First-principles data

Task: estimate the PBEsol ΔSCF on r²SCAN+rVV10 geometries result for a surface O atom (bonded to Si, and to Mo of the adsorbate; 0.3 Å below the adsorbate-free surface's top heavy atom) beside the adsorbed product of the step O-Mo(NtBu)2(NMe2)* + H → O-Mo(NtBu)2* + HNMe2 (earlier: Mo(NtBu)2(NMe2)2 binds at O-H and loses NMe2 as HNMe2) on α-cristobalite SiO₂(101) with 4.9 Q³ silanols/nm² (areal coverage of 0.61 per square nanometer) (remark: its lab check passed, but had no case like this; the product may have lower forms).
Answer: core-level O 1s binding energy (from the vacuum level of the adsorbate-free surface, calibrated to one measured line) 536.58 eV and core-level O 1s binding-energy shift (relative to the substrate's own line) -1.36 eV